Simulation summary

Compound & System & Functional & Remark & Result \\
\hline
amorphous gallium-zinc oxide (1:1 Ga:Zn) & Ga atom (bonded to 5 O at 1.81 to 2.02 Å), undefected host, quenched structure no. 3 & r2SCAN & such values missed their lab check; a learned potential made the glass & ⁷¹Ga C_Q -16.0 MHz; η (EFG) 0.55 \\
amorphous InGaZnO_x (In/Ga/Zn molar ratio 1/4/1) & Ga atom (bonded to 4 O; 3.50 Å from the defect) at interstitial H (charge -1; as H on metal; nearest metals Ga at 1.6 Å, Ga at 2.1 Å, In at 3.1 Å, Ga at 3.3 Å and Ga at 3.4 Å) & r2SCAN & such values missed their lab check; a learned potential made the glass; usually not the lowest form at this charge; includes a lasting rearrangement of the glass & ⁷¹Ga C_Q 19.3 MHz; η (EFG) 0.38 \\
amorphous InGaZnO_x (In/Ga/Zn molar ratio 2/3/1) & Ga atom (neighbours O at 1.80, 1.81, 1.82 and 1.91 Å; nearest metal Ga at 2.81 Å; 2.28 Å from the defect) at an O vacancy (charge +2; the missing O was bonded to 1 In and 2 Ga; nearest metals Ga at 2.3 Å, Ga at 2.4 Å, In at 2.6 Å, Zn at 2.8 Å and Ga at 3.1 Å) & LAK on r2SCAN geometries & such values missed their lab check; a learned potential made the glass; includes a lasting rearrangement of the glass & ⁷¹Ga C_Q 18.5 MHz; η (EFG) 0.37 \\
amorphous InGaZnO_x (In/Ga/Zn molar ratio 3/2/1) & Ga atom (neighbours O at 1.84, 1.84 and 1.95 Å; H at 1.60 Å; nearest metal Zn at 2.83 Å; 1.6 Å from the defect) at an O vacancy holding one H (charge +1; as H on metal; the missing O was bonded to 1 In, 1 Ga and 2 Zn; nearest metals Ga at 1.9 Å, Zn at 2.3 Å, In at 2.5 Å, Zn at 2.6 Å and Ga at 3.2 Å) & r2SCAN & such values missed their lab check; a learned potential made the glass; includes a lasting rearrangement of the glass & ⁷¹Ga C_Q -20.9 MHz; η (EFG) 0.82 \\
amorphous gallium-zinc oxide (1:2 Ga:Zn) & Ga atom (bonded to 4 O at 1.83 to 1.86 Å) (the 3rd highest in coupling of 3 such), undefected host, quenched structure no. 4 & HSE06 on r2SCAN geometries & such values missed their lab check; a learned potential made the glass & ⁷¹Ga C_Q -8.1 MHz \\
amorphous Ga2O3 & Ga atom (bonded to 5 O at 1.91 to 2.14 Å), defect-free, quenched sample 5 & HSE06 on r2SCAN geometries & such values missed their lab check; a learned potential made the glass & ⁷¹Ga C_Q 16.5 MHz \\
amorphous gallium-zinc oxide (2:1 Ga:Zn) & Ga atom (bonded to 4 O at 1.83 to 1.89 Å) (the higher in coupling of 2 such), undefected host, quenched structure no. 6 & HSE06 on r2SCAN geometries & such values missed their lab check; a learned potential made the glass & ⁷¹Ga C_Q 12.4 MHz \\
amorphous indium-gallium oxide (1:2 In:Ga) & Ga atom (bonded to 5 O; 3.92 Å from the defect) at an O vacancy holding two H (charge 0; as two H on metals; the missing O was bonded to 2 In and 1 Ga; nearest metals Ga at 1.9 Å, Ga at 2.7 Å, In at 2.9 Å, Ga at 3.2 Å and In at 3.3 Å) & HSE06 on r2SCAN geometries & such values missed their lab check; a learned potential made the glass & ⁷¹Ga C_Q 16.1 MHz \\
amorphous indium-gallium oxide (1:1 In:Ga) & Ga atom (bonded to 4 O; 2.36 Å from the defect) at interstitial H (charge -1; as a hydroxyl; nearest metals Ga at 2.4 Å, In at 2.7 Å, In at 2.8 Å, Ga at 3.0 Å and Ga at 3.1 Å) & LAK on r2SCAN geometries & such values missed their lab check; a learned potential made the glass; it may ionize in a larger cell; metals trap two of the electrons, and in HSE06 such forms are almost never as stable as charge +1 & ⁷¹Ga C_Q 26.0 MHz \\
amorphous indium-gallium oxide (1:5 In:Ga) & Ga atom (bonded to 5 O; 3.07 Å from the defect) at an O vacancy (charge 0; the missing O was bonded to 1 In and 2 Ga; nearest metals In at 1.8 Å, Ga at 1.8 Å, Ga at 3.0 Å, Ga at 3.1 Å and Ga at 3.5 Å) & LAK on r2SCAN geometries & such values missed their lab check; a learned potential made the glass & ⁷¹Ga C_Q -22.5 MHz \\
amorphous indium-gallium oxide (2:1 In:Ga) & Ga atom (bonded to 4 O; 3.39 Å from the defect) at interstitial H (charge -1; as H on metal; nearest metals In at 1.7 Å, In at 2.7 Å, In at 2.9 Å, In at 3.3 Å and In at 3.4 Å) & r2SCAN & such values missed their lab check; a learned potential made the glass; usually not the lowest form at this charge; includes a lasting rearrangement of the glass & ⁷¹Ga C_Q -16.1 MHz; η (EFG) 0.19 \\
amorphous Ga-Zn oxide (Ga:Zn = 5:1) & Ga atom (bonded to 5 O; 2.38 Å from the defect) at interstitial H (charge +1; as a hydroxyl; nearest metals Ga at 2.4 Å, Ga at 2.4 Å, Ga at 2.6 Å, Zn at 2.7 Å and Zn at 3.1 Å) & r2SCAN & such values missed their lab check; a learned potential made the glass & ⁷¹Ga C_Q 12.9 MHz; η (EFG) 0.43 \\
amorphous In-Ga-Zn oxide (In:Ga:Zn = 3:1:1) & Ga atom (bonded to 4 O; 3.98 Å from the defect) at an O vacancy (charge +2; the missing O was bonded to 4 In; nearest metals In at 2.2 Å, In at 2.6 Å, In at 2.7 Å, In at 3.1 Å and In at 3.6 Å) & HSE06 on r2SCAN geometries & such values missed their lab check; a learned potential made the glass & ⁷¹Ga C_Q -24.2 MHz \\
amorphous Ga-Zn oxide (Ga:Zn = 1:5) & Ga atom (bonded to 4 O; to 5 O without the defect; 2.47 Å from the defect) at an O vacancy with one H 2.6 Å away (charge -1; as H on metal; the missing O was bonded to 1 Ga and 2 Zn; the metals nearest to the vacant site are Zn at 1.4 Å, Zn at 1.5 Å, Zn at 1.8 Å, Ga at 2.5 Å and Zn at 2.9 Å) & r2SCAN & such values missed their lab check; a learned potential made the glass; it may ionize in a larger cell; metals trap two of the electrons, and in HSE06 such forms are almost never as stable as charge +1 & ⁷¹Ga C_Q 16.6 MHz; η (EFG) 0.57 \\
amorphous InGaZnO_x (In/Ga/Zn molar ratio 1/3/2) & Ga atom (bonded to 4 O; 2.43 Å from the defect) at an O vacancy holding two H (charge +2; as one H on metal and a hydroxyl; the missing O was bonded to 1 Ga and 3 Zn; nearest metals Zn at 1.8 Å, Zn at 1.9 Å, Ga at 2.2 Å, Zn at 2.9 Å and Ga at 3.3 Å) & r2SCAN & such values missed their lab check; a learned potential made the glass & ⁷¹Ga C_Q -12.4 MHz; η (EFG) 0.82 \\
amorphous InGaZnO_x (In/Ga/Zn molar ratio 2/1/2) & Ga atom (bonded to 4 O; 3.21 Å from the defect) at an O vacancy holding two H (charge +2; as one H on metal and a hydroxyl; the missing O was bonded to 1 In, 1 Ga and 1 Zn; nearest metals Ga at 1.7 Å, In at 2.3 Å, Zn at 2.4 Å, In at 3.3 Å and Zn at 3.4 Å) & r2SCAN & such values missed their lab check; a learned potential made the glass & ⁷¹Ga C_Q -14.0 MHz; η (EFG) 0.34 \\